DFT results

1. IrRu (#187): r²SCAN partial DOS of Ru 4d states at E_F per eV and Ru atom 0.95, partial DOS of Ir 5d states at E_F per eV and Ir atom 0.71
2. In5Ni2Ba (#71): r²SCAN partial DOS of Ba 5d states at E_F per eV and Ba atom 0.27, partial DOS of Ni 3d states at E_F per eV and Ni atom 0.36, partial DOS of In 5s states at E_F per eV and In atom 0.037, partial DOS of In 5p states at E_F per eV and In atom 0.23
3. Ag5As (#8): r²SCAN partial DOS of Ag 4d states at E_F per eV and Ag atom 0.037, partial DOS of As 4s states at E_F per eV and As atom 0.046, partial DOS of As 4p states at E_F per eV and As atom 0.43
4. Zn3Cu8Ni (#6): r²SCAN partial DOS of Ni 3d states at E_F per eV and Ni atom 0.63, partial DOS of Cu 3d states at E_F per eV and Cu atom 0.094, partial DOS of Zn 3d states at E_F per eV and Zn atom 0.009
5. Ir9Sc2Y (#166): r²SCAN partial DOS of Y 4d states at E_F per eV and Y atom 0.48, partial DOS of Sc 3d states at E_F per eV and Sc atom 0.43, partial DOS of Ir 5d states at E_F per eV and Ir atom 1.15
6. ZnPtPdMg (#119): r²SCAN partial DOS of Pd 4d states at E_F per eV and Pd atom 0.096, partial DOS of Pt 5d states at E_F per eV and Pt atom 0.10, partial DOS of Zn 3d states at E_F per eV and Zn atom 0.006
7. VTiB4 (#191): r²SCAN partial DOS of Ti 3d states at E_F per eV and Ti atom 0.53, partial DOS of V 3d states at E_F per eV and V atom 1.05, partial DOS of B 2p states at E_F per eV and B atom 0.064
8. Sc6P2SeS3 (#12): r²SCAN partial DOS of Sc 3d states at E_F per eV and Sc atom 0.67, partial DOS of P 3p states at E_F per eV and P atom 0.048, partial DOS of Se 4p states at E_F per eV and Se atom 0.055, partial DOS of S 3p states at E_F per eV and S atom 0.050
9. Sc2SbN (P4/nmm): r²SCAN partial DOS of Sc 3d states at E_F per eV and Sc atom 0.11, partial DOS of Sb 5s states at E_F per eV and Sb atom 0.002, partial DOS of Sb 5p states at E_F per eV and Sb atom 0.13, partial DOS of N 2p states at E_F per eV and N atom 0.032
10. TlUTiTe5 (Pmma): r2SCAN+rVV10 partial DOS of Te 5p states at E_F per eV and Te atom 0.17
11. Ir4RhCo3 (#51): r²SCAN partial DOS of Co 3d states at E_F per eV and Co atom 0.98, partial DOS of Rh 4d states at E_F per eV and Rh atom 0.66, partial DOS of Ir 5d states at E_F per eV and Ir atom 0.85
12. Ag2Hf (#139): r²SCAN partial DOS of Hf 5d states at E_F per eV and Hf atom 0.65, partial DOS of Ag 4d states at E_F per eV and Ag atom 0.036